r²SCAN predicts that Fe2Ga2Ge3 in P-4m2 (remark: the magnetic order is undecided) has a largest atomic moment of 2.79 μB, a magnetisation of 0.48 T, a size of the spin polarisation at Fermi level of 36 % and a lead of parallel spins over the best other order of 0.0 meV per magnetic atom. In experiments on Br2Co (P-3m1), the density is 4.9 g/cm³ and the cohesive energy is 3.1 eV per atom. r2SCAN+rVV10 gives Br$_2$Co in Pna2$_1$ a density of 4.30 g/cm³, an energy above competing phases of 36 meV/atom and a cohesive energy of 3.22 eV/atom. r2SCAN+rVV10 gives MgAuInS2 in P4/nmm a computed band gap of 0.00 eV. r²SCAN predicts that Be$_2$CoH$_5$ in I4 has a volume of 5.8 Å³ per atom. r²SCAN predicts that Ga7Ge2 in P-1 has a formation energy of 0.02 eV per atom. r²SCAN gives Si$_3$Sr$_3$Y$_2$ in Pc a density of 3.56 g/cm³, an energy above competing phases of 30 meV/atom, a cohesive energy of 4.05 eV/atom and a states at Fermi level of 0.35 per eV per atom. HSE06 gives Ba$_4$Ir$_2$O$_{12}$Ti in R$\bar{3}$m a computed band gap of 2.27 eV. r2SCAN+rVV10 gives P$_2$ScW in P3 a formation energy of -0.98 eV per atom. r2SCAN+rVV10 gives F$_2$OPt in Pbcn a formation energy of -1.12 eV per atom. r²SCAN predicts that Be$_2$Na$_2$O$_4$Zn in Cm has a shear modulus of 25 GPa and a Young's modulus of 65 GPa. r²SCAN predicts that CaCl$_3$F$_{18}$K in P3 has a formation energy of -1.28 eV per atom. r2SCAN+U predicts that CuGaLa$_2$O$_6$ in R32 has a density of 7.20 g/cm³ and an energy above competing phases of 20 meV/atom.